thermal (plasma-free) ALD of Mo on Mo(110), MoOF₄ + B₂H₆ chemistry, doses: 10 Pa for 2 s then 100 Pa for 10 s, with 5 s purges
functional: a mean-field microkinetic model on RPBE//rev-vdW-DF2 (worse than guessing on published processes)
remark: this model missed its lab check; saturation is unsure, as dense layers rebuild the surface; no growth of Mo, with solid B6O favoured; that may be false, as this functional puts deposition too far uphill
net Mo growth per cycle (300 °C): 0.00 atoms/nm²

MoSi₂ thermal ALD (Mo((CH₃)₃CN)2(N(CH₃)₂)2/purge/SiH₃CH₃/purge) on tetragonal MoSi₂(112) with Si termination, doses: 10 Pa for 2 s then 100 Pa for 10 s, with 5 s purges
functional: a mean-field microkinetic model on rev-vdW-DF2 (worse than guessing on published processes)
remark: this model missed its lab check; growth from the precursor alone may be false; the model has no sink for the precursor's carbon, so any that stays limits growth; saturation is unsure, as dense layers rebuild the surface; no growth of MoSi2, with solid Si3N4 favoured; that may be false, as this functional puts deposition too far uphill; not yet steady
net Mo growth per cycle (200 °C): 0.0050 atoms/nm²
net Si growth per cycle (200 °C): 0.010 atoms/nm²
net Mo growth per cycle (300 °C): 0.018 atoms/nm²
net Si growth per cycle (300 °C): 0.036 atoms/nm²

thermal ALD of Mo₃Si on Si-terminated Mo₃Si(110) using Mo(C₆H₆)₂, SiCl₄ and H₂ in sequence, doses: 10 Pa for 2 s then 100 Pa for 10 s then 100 Pa for 10 s, with 5 s purges
functional: a mean-field microkinetic model on optB88-vdW//rev-vdW-DF2 (worse than guessing on published processes)
remark: this model missed its lab check; the model has no sink for the precursor's carbon, so any that stays limits growth; some by-products' volatility is assumed; no growth of Mo3Si, with solid C favoured; that may be false, as this functional puts deposition too far uphill; not yet steady; the lack of growth may be false, as a ligand can't leave in the model
net Mo growth per cycle (100 °C): 0.00 atoms/nm²
net Si growth per cycle (100 °C): 0.045 atoms/nm²